Computed values

formula  system  theory  remark  stable charge state at the a-HfO2 VBM [e]  stable defect charge for the Fermi level at the bottom of the conduction band of amorphous HfO2 [e]
oxygen vacancy with 2 adjacent Hf replaced by 2 La near the interface between amorphous HfO2 and amorphous SiO2  z = 1.2 Å into amorphous HfO2, with z = 0 at interface 1  DFT-r2SCAN  one site in one model; shallow levels aren't counted; a nearby site is lower; a lower state of another sort isn't counted  0.00  -1
interstitial oxygen near the interface between amorphous HfO2 and the underlying amorphous Al2O3  site 0.1 Å deep on the a-Al2O3 side of interface 2, coordination 1 Al + 2 Hf + 1 O for q = 0, 1 Al + 2 Hf for q = -2  HISS  one site in one model; shallow levels aren't counted  0.00  -2